DFT results

GaAs (F-43m) with Zr replacing 3.12% of the Ga atoms (6.9×10²⁰ cm⁻³), periodic neutral impurities, r2SCAN lattice of the undoped host, spin-orbit coupling neglected
functional: r²SCAN
remark: not checked against measurements
undoped-host L-valley offset E_L − E_c: 0.409 eV
doping-induced shift of the L valley relative to the conduction band edge: -0.006 eV

ZnTe (F-43m) with Cl replacing 3.12% of the Te atoms (5.6×10²⁰ cm⁻³), periodic doping, neutral charge state, lattice vectors held at pristine r2SCAN+rVV10 values, SOC off
functional: r²SCAN
remark: not checked against measurements; its carriers are neither clearly free nor bound
undoped-host L-valley offset E_L − E_c: 0.355 eV